Calculated properties

GeSSe, freestanding sheet, strained +1.6% along both in-plane axes | PBE (remark: doubtful) | EA: 5.75 eV